Crystal, Space group, Theory, Compression modulus [GPa]
ZnRhSrBa, R3m, r2SCAN+rVV10, 24